{"formula": "Ta4VMo", "case": "(110) film, about 9 Å thick", "xc": "TM", "density of states within about 0.2 eV of the Fermi energy [states/eV per atom]": 1.047}
{"formula": "quaternary Heusler CrFeCoGe", "sg": "F-43m", "xc": "GGA-PBEsol", "density of states within about 0.2 eV of the Fermi energy [states/eV per atom]": 0.731, "mean Fermi velocity ⟨vF⟩ [10⁵ m/s]": 1.406, "spin polarization near EF [%]": 98.45, "Voigt–Reuss–Hill shear modulus [GPa]": 65.87, "VRH-averaged elastic modulus E [GPa]": 181.1, "elastic stiffness c11 [GPa]": 267.7}
{"formula": "(001)-oriented NiLa2S surface", "sg": "Cmcm, no. 63", "case": "8.2 Å slab", "xc": "HSE06 hybrid DFT", "density of states within about 0.2 eV of the Fermi energy [states/eV per atom]": 0.403}
{"formula": "Pd3Au3Cu2", "sg": "Immm", "case": "(100) surface, 7.8 Å film", "xc": "HSE06 hybrid DFT", "density of states within about 0.2 eV of the Fermi energy [states/eV per atom]": 0.281}